Calculated properties

* 4H-SiC(0001) with one OH on every top-layer Si atom, ordered monolayer of the silanetriol C11H27NO3Si (O-H* + R-Si(OH)3 → O-Si(OH)2R* + H2O, R = 11-aminoundecyl), 3.49 molecules per nm², 2 per cell: rev-vdW-DF2 (remark: on the hexagonally stacked one of this polytype's two terraces; the silanes aren't cross-linked) number of gauche bonds in the tails 0 per cell, mean number of bonds to the surface 1 per molecule, mean bond length from the molecule's Si to the surface's O 1.65 Å
* bare monoclinic HfO2(-111), ordered monolayer of the carboxylic acid C7H5F9O2 (R-COOH → RCOO* + H*, R = 1H,1H,2H,2H-perfluorohexyl, H* on a surface anion), 3.44 molecules per nm², 3 per cell: rev-vdW-DF2 number of gauche bonds in the tails 1 per cell, mean number of bonds to the surface 2 per molecule, mean bond length from the molecule's O to the surface's Hf 2.22 Å
* clean GaN(10-10) surface, ordered monolayer of the phosphonic acid C10H6F17O3P (R-PO(OH)2 → RPO3H* + H*, R = 1H,1H,2H,2H-perfluorodecyl, H* on a surface anion), 3.04 molecules per nm², 1 per cell: rev-vdW-DF2 (remark: protons moved, so the layer isn't quite the equation's product) number of gauche bonds in the tails 0 per cell, mean number of bonds to the surface 2 per molecule, mean bond length from the molecule's O to the surface's Ga 1.85 Å
* clean β-Ga<sub>2</sub>O<sub>3</sub>(010) slab, ordered monolayer of the sulfonic acid C18H38O3S (R-SO3H → RSO3* + H*, R = octadecyl, H* on a surface anion), 1.46 molecules per nm², 1 per cell: rev-vdW-DF2 number of gauche bonds in the tails 0 per cell, mean number of bonds to the surface 2 per molecule, mean bond length from the molecule's O to the surface's Ga 1.95 Å